* PtIn₂ in C2/m: r²SCAN interband ε2 (0.5 eV) 64, interband ε2 (0.75 eV) 54, interband ε2 (1 eV) 38, interband ε2 (1.25 eV) 32, interband ε2 (1.5 eV) 25, interband ε2 (2 eV) 20
* La₂Sb in I4/mmm: r2SCAN+rVV10 mean Bader basin volume (La) 27.9 Å³, mean Bader basin volume (Sb) 41.6 Å³